Relaxed structures from a DFT study of these cases:
- Rh in place of one Al atom in the top plane of the Al-terminated Al3Ti(110) surface
- Rh in place of one Al atom 1.1 Å below the Al-terminated Al3Ti(110) surface
- Rh in place of one Al atom 4.0 Å below the Al-terminated Al3Ti(110) surface
- Rh in place of one Al atom 5.4 Å below the Al-terminated Al3Ti(110) surface

They can include metastable forms, forms that only their symmetry keeps from distorting, and reference structures, such as a clean host or a free molecule. Many lattices were held, and may come from another functional. Learned potentials proposed many of the starting structures, and made any amorphous part.

A slab (41 Al, 1 Rh and 12 Ti atoms), relaxed in rev-vdW-DF2 with the first 18 atoms held:
54
Lattice="9.1961 0 0 -4.0263 7.6053 0 0 0 24.3" pbc="T T F"
Al 4.598 0 5.5
Al 6.992 1.268 5.5
Al 0.191 2.535 5.5
Al 2.585 3.803 5.5
Al 4.979 5.07 5.5
Al -1.823 6.338 5.5
Ti 0 0 6.854
Al 2.394 1.268 6.854
Ti 4.789 2.535 6.854
Al -2.013 3.803 6.854
Ti 0.381 5.07 6.854
Al 2.776 6.338 6.854
Al 4.598 0 8.209
Al 6.992 1.268 8.209
Al 0.191 2.535 8.209
Al 2.585 3.803 8.209
Al 4.979 5.07 8.209
Al -1.823 6.338 8.209
Ti 2.394 1.267 9.626
Al 4.789 2.534 9.566
Ti -2.013 3.802 9.638
Al 0.381 5.069 9.565
Ti 2.776 6.337 9.638
Al -4.026 7.604 9.565
Al 4.599 0.001 10.931
Al 6.993 1.267 10.934
Al 0.19 2.532 10.931
Al 2.586 3.801 10.931
Al 4.979 5.069 10.94
Al -1.824 6.339 10.931
Ti 9.19 0.004 12.274
Al 2.395 1.266 12.307
Ti 4.795 2.529 12.274
Al 7.192 3.783 12.329
Ti 0.381 5.069 12.271
Al 2.767 6.354 12.329
Al 4.562 0.002 13.626
Al 6.993 1.266 13.65
Al 0.226 2.53 13.626
Al 2.595 3.806 13.632
Al 4.98 5.069 13.633
Al -1.833 6.332 13.633
Ti 2.393 1.265 15.018
Ti 7.19 3.762 15.037
Ti 2.767 6.376 15.04
Al -0.026 0.048 15.201
Al 4.816 2.478 15.2
Al 0.381 5.065 15.199
Rh 6.989 1.257 16.12
Al 4.661 0.064 16.334
Al 0.12 2.462 16.331
Al 2.579 3.774 16.285
Al 4.979 5.064 16.289
Al -1.818 6.356 16.285

A slab (41 Al, 1 Rh and 12 Ti atoms), relaxed in rev-vdW-DF2 with the first 18 atoms held:
54
Lattice="9.1961 0 0 -4.0263 7.6053 0 0 0 24.3" pbc="T T F"
Al 4.598 0 5.5
Al 6.992 1.268 5.5
Al 0.191 2.535 5.5
Al 2.585 3.803 5.5
Al 4.979 5.07 5.5
Al -1.823 6.338 5.5
Ti 0 0 6.854
Al 2.394 1.268 6.854
Ti 4.789 2.535 6.854
Al -2.013 3.803 6.854
Ti 0.381 5.07 6.854
Al 2.776 6.338 6.854
Al 4.598 0 8.209
Al 6.992 1.268 8.209
Al 0.191 2.535 8.209
Al 2.585 3.803 8.209
Al 4.979 5.07 8.209
Al -1.823 6.338 8.209
Al 0.002 0.001 9.569
Ti 2.394 1.267 9.644
Al 4.786 2.534 9.568
Ti 7.181 3.802 9.627
Al 0.381 5.07 9.556
Ti 2.777 6.339 9.627
Al 6.992 1.267 10.933
Al 0.187 2.539 10.937
Al 2.583 3.807 10.937
Al 4.979 5.07 10.933
Al -1.821 6.333 10.937
Al 0.575 7.601 10.937
Ti 0.016 0.008 12.278
Al 2.394 1.267 12.339
Ti 4.773 2.527 12.278
Al 7.163 3.791 12.309
Ti 0.381 5.07 12.272
Al 2.796 6.348 12.31
Al 6.992 1.267 13.636
Al 0.173 2.571 13.635
Al 2.565 3.837 13.635
Al 4.979 5.07 13.636
Al -1.803 6.302 13.635
Al 0.59 7.569 13.635
Ti 2.394 1.267 15.045
Ti 7.126 3.772 15.023
Rh 0.381 5.07 15.031
Ti 2.832 6.368 15.023
Al 0.037 0.019 15.189
Al 4.752 2.515 15.187
Al 6.992 1.268 16.293
Al 0.164 2.686 16.268
Al 2.475 3.908 16.268
Al 4.979 5.07 16.293
Al -1.712 6.231 16.268
Al 0.598 7.454 16.268

A slab (41 Al, 1 Rh and 12 Ti atoms), relaxed in rev-vdW-DF2 with the first 18 atoms held:
54
Lattice="9.1961 0 0 -4.0263 7.6053 0 0 0 24.3" pbc="T T F"
Al 4.598 0 5.5
Al 6.992 1.268 5.5
Al 0.191 2.535 5.5
Al 2.585 3.803 5.5
Al 4.979 5.07 5.5
Al -1.823 6.338 5.5
Ti 0 0 6.854
Al 2.394 1.268 6.854
Ti 4.789 2.535 6.854
Al -2.013 3.803 6.854
Ti 0.381 5.07 6.854
Al 2.776 6.338 6.854
Al 4.598 0 8.209
Al 6.992 1.268 8.209
Al 0.191 2.535 8.209
Al 2.585 3.803 8.209
Al 4.979 5.07 8.209
Al -1.823 6.338 8.209
Al 9.192 0.007 9.567
Ti 2.393 1.27 9.637
Al 4.792 2.528 9.565
Ti -2.014 3.805 9.637
Al 0.378 5.077 9.567
Ti 2.78 6.328 9.687
Al 6.983 1.252 10.946
Al 0.167 2.521 10.939
Al 2.542 3.732 10.878
Al 5.061 5.066 10.879
Al -1.799 6.349 10.939
Al 0.589 7.604 10.947
Al 2.378 1.252 12.342
Ti 4.755 2.598 12.279
Al -1.992 3.808 12.342
Ti 0.456 5.059 12.273
Ti 5.137 7.537 12.273
Rh 3.166 5.597 12.376
Al 6.979 1.221 13.619
Al 0.617 7.589 13.619
Al 0.151 2.493 13.65
Al -1.767 6.346 13.65
Al 2.521 3.713 13.796
Al 5.088 5.072 13.795
Ti 2.791 6.308 15.034
Ti 2.389 1.263 15.07
Ti -2.007 3.804 15.07
Al 4.782 2.547 15.227
Al 0.389 5.069 15.209
Al 5.166 7.597 15.209
Al 4.599 0.005 16.274
Al 6.987 1.269 16.274
Al 0.191 2.535 16.315
Al -1.824 6.337 16.315
Al 2.594 3.796 16.424
Al 4.979 5.058 16.424

A slab (41 Al, 1 Rh and 12 Ti atoms), relaxed in rev-vdW-DF2 with the first 18 atoms held:
54
Lattice="9.1961 0 0 -4.0263 7.6053 0 0 0 24.3" pbc="T T F"
Al 4.598 0 5.5
Al 6.992 1.268 5.5
Al 0.191 2.535 5.5
Al 2.585 3.803 5.5
Al 4.979 5.07 5.5
Al -1.823 6.338 5.5
Ti 0 0 6.854
Al 2.394 1.268 6.854
Ti 4.789 2.535 6.854
Al -2.013 3.803 6.854
Ti 0.381 5.07 6.854
Al 2.776 6.338 6.854
Al 4.598 0 8.209
Al 6.992 1.268 8.209
Al 0.191 2.535 8.209
Al 2.585 3.803 8.209
Al 4.979 5.07 8.209
Al -1.823 6.338 8.209
Al -0.032 0.099 9.58
Ti 2.379 1.298 9.631
Al 4.789 2.535 9.575
Ti -1.998 3.773 9.631
Al 0.414 4.969 9.581
Ti 2.775 6.338 9.633
Al 7.035 1.289 10.949
Rh 0.195 2.529 10.916
Al 4.981 5.074 10.934
Al -1.821 6.337 10.923
Al 0.571 7.603 10.935
Al 2.544 3.782 10.951
Ti 9.18 0.019 12.267
Al 2.339 1.34 12.302
Ti 4.79 2.536 12.275
Al -1.953 3.731 12.301
Ti 0.4 5.054 12.268
Al 2.777 6.339 12.331
Al 4.584 0.004 13.636
Al 0.193 2.537 13.566
Al 4.996 5.068 13.636
Al -1.821 6.339 13.612
Al 6.971 1.259 13.675
Al 2.608 3.814 13.675
Ti 2.397 1.271 15.029
Ti 7.182 3.801 15.028
Ti 2.776 6.339 15.062
Al -0.003 0.008 15.183
Al 4.789 2.536 15.187
Al 0.385 5.064 15.182
Al 0.19 2.536 16.249
Al 4.595 0.003 16.292
Al 6.991 1.267 16.321
Al 2.586 3.805 16.321
Al 4.984 5.069 16.293
Al -1.822 6.339 16.265
